{"formula": "Cl substitution for Si at the (131) TB of C54 TiSi₂", "case": "substituting on the most open Si site, one solute atom per 0.73 nm², with a the shortest axis and c the longest", "xc": "DFT (r2SCAN)", "remark": "not checked against measurements", "solute binding energy relative to a substitutional site in bulk TiSi₂, negative if bound [eV]": -0.02}